DFT results

When an O atom (bonded to 4 In; 2.54 Å from the defect) at an O vacancy holding two H (charge 0; as two H on metals; the missing O was bonded to 4 In; nearest metals In at 2.1 Å, In at 2.1 Å, In at 2.3 Å, In at 2.5 Å and In at 3.5 Å) in amorphous ternary oxide containing indium and zinc in a mole ratio of 1 to 1 is calculated with HSE06 on r2SCAN geometries (remark: such values missed their lab check; a learned potential made the glass; includes a lasting rearrangement of the glass; the sign means little, as η is near 1), the C_Q(¹⁷O) is 2.33 MHz.
We ran HSE06 on r2SCAN geometries on an O atom (bonded to 2 In and 1 Ga; 3.83 Å from the defect) at interstitial H (charge -1; as H on metal; nearest metals Ga at 1.8 Å, In at 1.9 Å, In at 2.7 Å, Ga at 2.9 Å and Ga at 3.4 Å) in amorphous ternary oxide containing indium and gallium in a mole ratio of 1 to 2 (remark: such values missed their lab check; a learned potential made the glass; usually not the lowest form at this charge) and found that its C_Q(¹⁷O) is 6.15 MHz.
When an O atom (bonded to 1 In, 1 Ga and 1 Zn at 1.83 to 2.17 Å) (the lower in coupling of 2 such) in amorphous InGaZnO₄ (pristine, quenched model 4) is calculated with r2SCAN meta-GGA (remark: such values missed their lab check; a learned potential made the glass), the C_Q(¹⁷O) is 3.32 MHz and the η_Q is 0.45.
We ran r2SCAN meta-GGA on an O atom (bonded to 4 In; 2.79 Å from the defect) at an O vacancy holding one H (charge +1; as H on metal; the missing O was bonded to 3 In and 1 Zn; nearest metals In at 2.0 Å, Zn at 2.5 Å, In at 2.6 Å, In at 2.8 Å and In at 3.0 Å) in amorphous ternary oxide containing indium and zinc in a mole ratio of 5 to 1 (remark: such values missed their lab check; a learned potential made the glass) and found that its C_Q(¹⁷O) is -0.87 MHz and its η_Q is 0.59.
We ran HSE06 on r2SCAN geometries on an O atom (bonded to 3 In and 1 Ga; to 2 In and 1 Ga without the defect; 3.31 Å from the defect) at an O vacancy holding two H (charge 0; as two H on metals; the missing O was bonded to 2 In, 1 Ga and 1 Zn; nearest metals Zn at 1.9 Å, In at 2.2 Å, Ga at 2.3 Å, In at 2.6 Å and Zn at 3.1 Å) in a-InGaZnO (In:Ga:Zn = 2:1:2) (remark: such values missed their lab check; a learned potential made the glass; includes a lasting rearrangement of the glass) and found that its C_Q(¹⁷O) is 4.70 MHz.
We ran LAK on r2SCAN geometries on an O atom (bonded to 3 In and 1 Zn at 1.97 to 2.31 Å) in a-InGaZnO (In:Ga:Zn = 1:1:2) (pristine, quenched model 5) (remark: such values missed their lab check; a learned potential made the glass) and found that its C_Q(¹⁷O) is -2.07 MHz.
When an O atom (bonded to 2 Ga and 2 Zn at 1.86 to 2.13 Å) in a-InGaZnO (In:Ga:Zn = 1:3:2) (pristine, quenched model 5) is calculated with HSE06 on r2SCAN geometries (remark: such values missed their lab check; a learned potential made the glass), the C_Q(¹⁷O) is -2.53 MHz.
When an O atom (bonded to 1 In, 1 Ga and 1 Zn; 2.56 Å from the defect) at interstitial H (charge -1; as H on metal; nearest metals Zn at 1.7 Å, Zn at 1.7 Å, In at 2.5 Å, Ga at 3.0 Å and Zn at 3.2 Å) in a-InGaZnO (In:Ga:Zn = 2:1:1) is calculated with LAK on r2SCAN geometries (remark: such values missed their lab check; a learned potential made the glass; usually not the lowest form at this charge), the C_Q(¹⁷O) is 5.00 MHz.
When an O atom (bonded to 3 Ga at 1.83 to 1.91 Å) in amorphous ternary oxide containing gallium and zinc in a mole ratio of 2 to 1 (pristine, quenched model 1) is calculated with r2SCAN meta-GGA (remark: such values missed their lab check; a learned potential made the glass), the C_Q(¹⁷O) is 5.05 MHz and the η_Q is 0.26.
When an O atom (of a hydroxyl; neighbours Zn at 1.97 Å (which has 4 O), In at 2.15 Å (5 O), Zn at 2.24 Å (4 O); H at 1.005 Å; 1.0 Å from the defect) at interstitial H (charge +1; as a hydroxyl; nearest metals Zn at 2.4 Å, In at 2.5 Å, Zn at 2.6 Å, In at 2.7 Å and Ga at 3.0 Å) in amorphous In-Ga-Zn oxide (In:Ga:Zn = 4:2:3) is calculated with HSE06 on r2SCAN geometries (remark: such values missed their lab check; a learned potential made the glass; the sign means little, as η is near 1), the C_Q(¹⁷O) is -4.68 MHz and the η_Q is 0.94.
We ran LAK on r2SCAN geometries on an O atom (bonded to 3 In and 1 Zn; 2.56 Å from the defect) at an O vacancy holding one H (charge -1; as H on metal; the missing O was bonded to 2 In, 1 Ga and 1 Zn; nearest metals In at 1.8 Å, In at 1.9 Å, In at 2.7 Å, In at 3.3 Å and Ga at 3.6 Å) in a-InGaZnO (In:Ga:Zn = 5:1:3) (remark: such values missed their lab check; a learned potential made the glass; it may ionize in a larger cell; metals trap two of the electrons, and in HSE06 such forms are almost never as stable as charge +1) and found that its C_Q(¹⁷O) is -1.46 MHz.
We ran HSE06 on r2SCAN geometries on an O atom (of a hydroxyl; neighbours In at 2.12 Å (which has 7 O), In at 2.18 Å (6 O); H at 0.992 Å; 0.99 Å from the defect) at interstitial H (charge +1; as a hydroxyl; nearest metals In at 2.4 Å, In at 2.8 Å, Zn at 2.8 Å, In at 2.8 Å and In at 2.9 Å) in a-InGaZnO (In:Ga:Zn = 3:1:1) (remark: such values missed their lab check; a learned potential made the glass; the sign means little, as η is near 1) and found that its C_Q(¹⁷O) is -4.75 MHz and its η_Q is 0.92.